DFT results

Cu2SnTe3 (Fdd2)
functional: r2SCAN+rVV10
calculated band gap: 0.00 eV

V2Ni9Ge (P4/mmm)
functional: DFT-r2SCAN
plasma frequency: 1.99 eV
rms Fermi velocity: 1.44 ×10⁵ m/s
resistivity times mean free path: 19.5 ×10⁻¹⁶ Ω m²
lowest plasma frequency: 1.65 eV
highest plasma frequency: 2.14 eV
resistivity times mean free path along best axis: 17.2 ×10⁻¹⁶ Ω m²